formula, symmetry, system, method, remark, result
titanium disilicide (TiSi2), Fddd, Rh_{Ti} center, PBEsol on r2SCAN geometries, not checked against measurements, solution energy of Rh relative to bulk Rh and bulk Ti 0.58 eV
an adlayer of OH on Ni/Si-terminated NiSi(111), -, 1.16 nm² cell, optB88-vdW//rev-vdW-DF2, not checked against measurements, "E_f per adsorbate at 0.9 nm⁻² (average, referenced to H2O(g) and H2(g)) -1.45 eV; E_f per adsorbate at 3.5 nm⁻² (average, referenced to H2O(g) and H2(g)) -1.41 eV; E_f per adsorbate at 5.2 nm⁻² (average, referenced to H2O(g) and H2(g)) -1.34 eV; E_f per adsorbate at 6.9 nm⁻² (average, referenced to H2O(g) and H2(g)) -1.28 eV; E_f per adsorbate at 8.6 nm⁻² (average, referenced to H2O(g) and H2(g)) -1.20 eV; E_f per adsorbate at 10.4 nm⁻² (average, referenced to H2O(g) and H2(g)) -1.11 eV"
gas-phase dissociative ionization e⁻ + Mo(NMe2)4 → Mo(NMe2)3 + NMe2⁺ + 2 e⁻, -, -, PBE0-D3(BJ)//ωB97X-D3(BJ), "not checked against measurements; a ground state's spin is unsure; the ion is taken intact, though it has a lower isomer", thermochemical threshold Eth(0 K) 11.46 eV
amorphous InGaZnO4, -, "O atom (neighbours In at 2.12 Å (which has 4 O), Ga at 2.12 Å (6 O), In at 2.13 Å (6 O), In at 2.42 Å (6 O); 2.21 Å from the defect) at an O vacancy (charge +2; the missing O was bonded to 3 In and 1 Ga; nearest metals In at 2.1 Å, Ga at 2.3 Å, In at 2.5 Å, In at 3.0 Å and Ga at 3.3 Å), 1 eV broadening, energy scale calibrated to ZnO's measured peak", r2SCAN with half a core hole, not checked against measurements; a learned potential made the glass; includes a lasting rearrangement of the glass, oxygen K-edge photoabsorption cross section at peak 1 of 3 1.11 Mb; peak absorption cross section at the oxygen K edge (2nd peak out of 3) 0.75 Mb; absolute height of the 3rd of 3 oxygen K-edge absorption peaks 0.50 Mb
InGaZnO4 (R3m) with Nb on 25% of the In sites (3.1×10²¹ cm⁻³), -, "crystal with Ga and Zn in separate layers, periodic array of neutral dopants, at the undoped r2SCAN lattice, site symmetry 3m, no spin-orbit coupling", TASK on r2SCAN geometries, "not checked against measurements; another form is close in energy, and other methods may prefer it; dopant states pin the Fermi level, so the carrier count is an estimate", mean energy of the majority-spin Nb d level in the conduction band (above the valence band edge) 3.65 eV; bottom of the majority-spin Nb d level in the conduction band (above the valence band edge) 2.96 eV; top of the majority-spin Nb d level in the conduction band (above the valence band edge) 4.05 eV; filling of the majority-spin Nb d level in the conduction band 59 %; share on Nb of the majority-spin Nb d level in the conduction band 78 %
"layered hexagonal GaN doped with 25 cat% Sc, held flat", -, "zero stress, one Ga36Sc12N48 special quasirandom structure (SQS)", r2SCAN+rVV10, -, volume per cation 23.07 Å^3; unit-cell c/a ratio 1.339
amorphous Ga-Zn oxide (Ga:Zn = 1:1), -, "O atom (neighbours Ga at 1.82 Å (which has 3 O), Ga at 1.85 Å (4 O), Zn at 2.10 Å (4 O); 1.46 Å from the defect) at an O vacancy (charge +1; the missing O was bonded to 3 Ga; nearest metals Ga at 1.8 Å, Ga at 2.0 Å, Ga at 2.1 Å, Zn at 3.3 Å and Zn at 3.6 Å)", HSE06 on r2SCAN geometries, not checked against measurements; a learned potential made the glass; this form is never the stable one in HSE06, isotropic component of the ¹⁷O hyperfine tensor -54.6 MHz; smallest-magnitude principal component of the oxygen-17 hyperfine interaction -37.3 MHz; principal value of A(¹⁷O) with the second-largest magnitude -38.1 MHz; principal ¹⁷O hyperfine coupling constant of largest magnitude -88.5 MHz
"1T-PtSe2 monolayer, free-standing, with one top-side Se point vacancy and one Mg atom", -, -, r2SCAN+rVV10, not checked against measurements; assumes that the spin changes freely; leaving the opening costs more, "top-to-bottom penetration barrier (Eb) from the as-landed adsorbed state 1.50 eV; Ea for penetration of the sheet from below, from the landing site 1.10 eV"
clean W(110), -, "surface W atom (bonded to 10 W, and to C of the adsorbate; 0.1 Å above the adsorbate-free surface's top heavy atom) beside intact adsorbed 1,3-dimethylimidazol-2-ylidene, surface concentration Γ = 0.88 nm⁻²", RPBE ΔSCF on r2SCAN+rVV10 geometries, "its lab check passed, but had no case like this", "binding energy of the W 4f7/2 photoemission line (zero at the Fermi level, calibrated using one measured line) 31.18 eV; W 4f7/2 binding energy shift relative to the substrate peak -0.22 eV"
clean (100)-oriented TiN surface, -, "reaction ethanedithiol → C2H5S2* + H* (by S-H scission, on the surface's metal atoms; ethanedithiol = 1,2-ethanedithiol), 1.16 nm² surface unit cell, gas-phase pressure of 10 Pa", transition-state theory on optB88-vdW//r2SCAN+rVV10, r2SCAN+rVV10 missed its lab check on sticking probabilities; a structure isn't fully relaxed; with estimated vibrations, "log kb (base 10, backward reaction, s⁻¹) at 250 °C 4.4; log10 of the reaction probability at 250 °C -0.1"
gas-phase reaction SiHMe(OEt)2 + NH3 → SiMe(NH2)(OEt)2 + H2, -, -, transition-state theory on CCSD(T)//PBE0-D3(BJ), not checked against measurements; the barrier from the reactants' complex may be much higher, log10 k_eff (s⁻¹) per molecule at 100 Pa co-reactant pressure and 200 °C -15.7; log10 k_eff (s⁻¹) per molecule at 100 Pa co-reactant pressure and 300 °C -12.6; log10 k_eff (s⁻¹) per molecule at 100 Pa co-reactant pressure and 400 °C -10.5
amorphous In-Ga-Zn oxide (In:Ga:Zn = 1:3:2), -, "Ga atom (neighbours O at 1.85, 1.87, 1.92, 2.01 and 2.07 Å; nearest metal Ga at 2.80 Å; 5.24 Å from the defect) at an O vacancy (charge +1; the missing O was bonded to 2 In, 1 Ga and 1 Zn; nearest metals In at 2.0 Å, In at 2.0 Å, Ga at 2.2 Å, Zn at 2.5 Å and Zn at 3.6 Å)", r²SCAN, not checked against measurements; a learned potential made the glass; this method's Ga and In couplings were 30 to 70% too small in two measured radicals; the isotropic part lacks core polarization; this form is never the stable one in HSE06, Ga-69 isotropic HFCC 49.9 MHz; gallium-69 principal hyperfine value of least magnitude 48.1 MHz; principal ⁶⁹Ga HFCC (middle in magnitude) 48.5 MHz; largest-magnitude principal value of the ⁶⁹Ga hyperfine tensor 53.1 MHz
gaseous GeCl4, -, name: germanium tetrachloride, ωB97M-V//ωB97X-D3(BJ), -, vertical ionization energy 12.06 eV
amorphous In-Ga oxide (In:Ga = 1:1), -, "O atom (bonded to 3 In; to 3 In and 1 Ga without the defect; 3.45 Å from the defect) at an O vacancy holding one H (charge -1; as H on metal; the missing O was bonded to 4 In; nearest metals In at 2.1 Å, In at 2.3 Å, In at 2.3 Å, In at 2.6 Å and Ga at 3.1 Å)", r²SCAN, "not checked against measurements; a learned potential made the glass; it may ionize in a larger cell; metals trap two of the electrons, and in HSE06 such forms are almost never as stable as charge +1; without the cell's charged background, about 0.2 eV higher per unit of positive charge; with the core hole its sign may differ", "O 1s binding energy shift without final-state effects, relative to the O average in the defect-free film -0.06 eV; O 1s BE shift (initial state only, same atom, defective minus pristine) -0.17 eV"
gallium nitride (GaN), P63mc, "threading dislocation of pure edge character (Burgers vector a), Burgers vector 1/3⟨11-20⟩, line along [0001], glide plane (1-100), core structure: 5/7 ring, dipole array with cores 17 Å apart", r²SCAN, not checked against measurements, "θ_min (dislocation core) 81 deg; widest bond angle at the dislocation core 135 deg; min. ΔV_Voronoi/V_bulk at the core -8.0 %; maximum Voronoi volumetric strain of an atom in the core, relative to bulk 18.4 %"
gas-phase reaction ZrH3 → ZrH2 + H, -, -, r2SCAN-D4//PBE0-D3(BJ), not checked against measurements; a ground state's spin is unsure, BDE at 298 K 292.4 kJ mol⁻¹
substitutional Ni on Cu sites at the θ-CuAl2 (101)[010] symmetric tilt boundary, -, solute concentration per unit boundary area: 4.34 nm⁻², r²SCAN, a lower structure of the clean boundary exists, "nearest-neighbour Ni–Al spacing (minimum) 2.33 angstrom; nearest-neighbour Ni–Cu spacing (minimum) 2.41 angstrom; net Bader charge of the Ni solute atom -2.95 e; segregation-induced normal expansion of the grain boundary, relative to the undecorated boundary -0.03 angstrom"
rutile TiO2 with 2 Y for Ti and 1 O vacancy in 8 formula units, -, "lowest arrangement found, (001) film at +2% biaxial strain, space group Imm2, the ideal rutile cell's axes a ≤ b, single domain at 0 K and fixed strain", LDA, the same calculation in r2SCAN+rVV10 missed its lab check; undoped rutile TiO2 comes out much too soft, minimum eigenvalue of the total (electronic + ionic) dielectric tensor 13.6; intermediate principal component of the diagonalized static dielectric tensor 35.6; maximum principal static relative permittivity 52.7
tantalum (Ta), Im-3m, "edge dislocation with Burgers vector 1/2⟨111⟩, b ∥ ⟨111⟩ with b = 1/2⟨111⟩, ξ ∥ ⟨112⟩, (110) glide plane, periodic array of dipoles with cores spaced 25 Å", RPBE on PBEsol geometries, not checked against measurements, E_core + Eel per unit length of dislocation 1.081 eV/Å
otherwise clean InP(001)-2×4 with mixed dimers, -, "reaction H2(g) + CH3* → H* + CH4(g) (exchange with a surface group; the molecule's H atom bonds to the surface group's C atom, and the rest of the molecule stays on the surface) at a surface In atom, a neighbouring P bears H, 2.77 nm² cell", r2SCAN+rVV10, -, "Bader net atomic charge on the reacting In atom, transition state 0.57 e; Bader net atomic charge on the reacting C atom, transition state -0.39 e"
gas-phase reaction [ZnMeF]2 → 2 ZnMeF, -, -, a collision-limit estimate on PBE0-D3(BJ), not checked against measurements, "log10 k∞ (s⁻¹), upper bound, 200 °C 4.3; log10 k∞ (s⁻¹), upper bound, 300 °C 6.4; log10 k∞ (s⁻¹), upper bound, 400 °C 7.9"
bilayer of α-In2Se3-type Ga2S3 (fourfold side up) on α-In2Se3-type Ga2S3 (fourfold side down) in AbBcA AcBbA stacking, -, "site letters run upward through the stack, cations lowercase and anions uppercase", r2SCAN+rVV10, not checked against measurements, ΔE vs. AbBcA BaCcB stacking 71.33 meV per unit cell; vdW gap d_vdW (atomic plane to atomic plane) 3.798 angstrom
clean Ru(0001), -, "Cl atom (bonded to 3 Ru of the surface) of reacted SiMeCl3 (split into CH3Cl2Si (on Ru) and Cl (on Ru)), surface concentration Γ = 0.99 nm⁻²", r2SCAN ΔSCF on r2SCAN+rVV10 geometries, "its lab check passed, but had no case like this; other products may be lower", "binding energy of the Cl 2p3/2 photoemission line (zero at the Fermi level, calibrated using one measured line) 198.86 eV"
dehydrated amorphous SiO2 surface exposing strained silicon atoms and bearing 1.4 free OH groups per square nanometer, -, "Cl atom (bonded to Si of the surface) of reacted ZrCl4 (split into Cl3Zr (on O) and Cl (on Si)), surface concentration Γ = 0.69 nm⁻²", r2SCAN ΔSCF on r2SCAN+rVV10 geometries, "not checked against measurements; one small patch, and a learned potential made the glass; the surface is metastable, as it has a lower form; other products may be lower", "EB(Cl 2p3/2) − EB(Cl 2p3/2, Cl bonded to Zr in ZrCl4 gas) 0.00 eV; initial-state term of ΔEB(Cl 2p3/2) relative to Cl attached to Zr in ZrCl4 gas 0.17 eV; Cl 2p3/2 final-state shift (screening part only) vs. Zr-bonded Cl in ZrCl4(g) -0.17 eV"